When an O atom (neighbours Ga at 1.82 Å (which has 4 O), Zn at 2.04 Å (5 O), In at 2.20 Å (5 O), Zn at 2.23 Å (3 O); 2.74 Å from the defect) at interstitial H (charge -1; as H on metal; nearest metals Zn at 1.6 Å, Zn at 2.0 Å, Zn at 2.6 Å, Ga at 3.1 Å and Ga at 3.2 Å) in amorphous InGaZnO4 of low density (5.53 g/cm³) is calculated with LAK ΔSCF on r²SCAN geometries (remark: not checked against measurements; a learned potential made the glass; usually not the lowest form at this charge; without the cell's charged background, about 0.2 eV higher per unit of positive charge), the O 1s BE shift vs. mean O BE of the defect-free film is -0.55 eV.
When an O atom (bonded to C, and to 2 Mo of the surface) of intact adsorbed RuCpEt(CO)2 on bare Mo(110) (coverage 0.89 per nm²) is calculated with PBEsol ΔSCF on r²SCAN+rVV10 geometries (remark: not checked against measurements), the core-level O 1s binding-energy shift (relative to O bonded to C in gaseous RuCpEt(CO)2, after adding the adsorbate-free surface's work function) is -2.46 eV.
When an O atom (neighbours Zn at 1.91 Å (which has 3 O), Zn at 2.00 Å (5 O), Zn at 2.01 Å (3 O), Zn at 2.14 Å (4 O); 2.72 Å from the defect) at an O vacancy holding two H (charge 0; as two H on metals; the missing O was bonded to 1 In, 1 Ga and 2 Zn; nearest metals Ga at 1.8 Å, Zn at 1.8 Å, Zn at 2.5 Å, In at 2.9 Å and Zn at 3.5 Å) in amorphous In-Ga-Zn-O (In:Ga:Zn = 1:3:6) is calculated with HSE06 ΔSCF on r²SCAN geometries (remark: not checked against measurements; a learned potential made the glass; includes a lasting rearrangement of the glass), the O 1s BE shift vs. mean O BE of the defect-free film is -0.07 eV.
We ran HSE06 ΔSCF on r²SCAN geometries on a cadmium-for-tin substitution in tetragonal rutile stannic oxide (charge -2, atom: O with 2 Sn at 1.97 to 1.99 Å and 1 Cd at 2.24 Å, 2.2 Å from the defect) (remark: such values missed their lab check) and found that its EB(O 1s) − EB(O 1s, perfect crystal) is -1.59 eV.